Simulation summary

compound, symmetry, case, theory, surface energy σ [J/m²]
tetragonal Cd2SSe(110) surface, #122, 6.3 Å thick layer, PET-OMAD-S+D3(BJ) (machine-learned potential), 0.63